DFT results

SnClBr₃ [No. 9], same cell size and shape as PtClBr₃ by r²SCAN+D3(BJ) => theoretical E_g 1.8 eV
VPd₂Pt [No. 123], -0.8% (100) biaxial strain by HSE => V/N 15 A^3/atom
Fe₈B₃C [No. 89] by SevenNet-l3i5 (machine-learned potential) (remark: without LO-TO splitting) => top zone-centre optical mode 506 cm-1
Ag₂CdO₄ [No. 88] by N12 => V/N 12 A^3/atom
KSrSb [F-43m] by RS-DDH => theoretical E_g (direct) 2.357 eV
CsRbGeBr₄ [No. 107], -1% (110) biaxial strain by r²SCAN => V/N 38 A^3/atom
In5As2Sb3 [Imm2], -3% biaxial strain in the (001) plane by HISS => theoretical E_g (direct) 0.473 eV, E_strained − E_unstrained 14.91 meV atom⁻¹, average in-plane stress (tensile positive) -2.608 GPa [measured: unstrained InAs0.4Sb0.6 (alloy, F-43m): optical gap = 0.1 eV (298 K, approximate composition of gap minimum; may be raised by Moss-Burstein shift, optical absorption)]
ScPt2Zn2Ga2 [R-3m] by GGA-PBEsol => room-temperature resistivity 17 μΩ-cm